Calculated properties

We ran DFT (PBE) on ordered Li2Ge0.5Si0.5S3 in Cm, no. 8 and found that its unit-cell edge length a is 6.837 angstrom, its unit-cell parameter b is 11.77 angstrom and its c is 6.113 angstrom. We ran DFT (PBE) on a neutral N interstitial (N_i) in titanium nitride in I4/mmm, no. 139 (biaxially strained by -4.5% in the (001) plane, supercell of 32 atoms, nitrogen-rich) (remark: doubtful: it includes the strain energy of another functional's geometry) and found that its energy of formation is 6.45 eV. When Cd4ZnHgSSe5 in P1, no. 1 is calculated with DFT (r2SCAN), the harmonic mean of the directional hole effective masses is 0.238 mₑ and the excess enthalpy over a mechanical mixture of Cm Cd4Hg2SSe5 and Cm Cd4Zn2SSe5 is -1.973 meV/atom. When Cd6MgHg5S6Te6 in P31m, no. 157 is calculated with PBEsol+D3(BJ) (remark: doubtful: it includes the strain energy of another functional's geometry), the excess enthalpy over a mechanical mixture of P3m1 CdHgSTe and P3m1 CdMgSTe is 17.65 meV/atom.